Calculated properties

* B2 TaRu (space group Pm-3m, cubic): rSCAN mean density of states in a window of roughly ±0.2 eV centred on EF 1.477 states/eV per atom
* MnFePtNi (space group Pmmm, orthorhombic): GGA-PBE net magnetization 1.8 μB/atom
* CsCl-type ZrCu: r2SCAN+rVV10 elastic tensor component C44 42.62 GPa, Poisson's ratio (Voigt–Reuss–Hill average) 0.399, isotropic aggregate VP 4.725 km/s, aggregate shear-wave velocity VS 1.936 km/s, Debye temperature (elastic) 253.4 K [measured: ZrCu (amorphous): Poisson's ratio 0.39 (ultrasonic velocity), transverse speed of sound 1.98 km/s (ultrasonic velocity), Debye temperature 231 K]
* Pb2CdS2Se (space group P-3m1): GGA-PBE computed direct band gap 0.757 eV